| formula | system | functional | remark | piezoelectric tensor component d31 [pm/V] | piezoelectric tensor component d32 [pm/V] | piezoelectric tensor component d15 [pm/V] | piezoelectric tensor component d24 [pm/V] |
|---|---|---|---|---|---|---|---|
| scandium-doped Hf0.25Zr0.75O2 in the polar Pca2_1 phase, Sc on 12.5% of cation sites with compensating V_O on 3.12% of O sites | stress-free, one quasi-random Zr21Hf7Sc4O62 cell, single domain, axis 1 the long one and 3 along the polarization as counted from fluorite | HSE06 hybrid DFT | not checked against measurements; the polar phase is strongly distorted | 0.9 | -3.6 | -0.5 | 9.2 |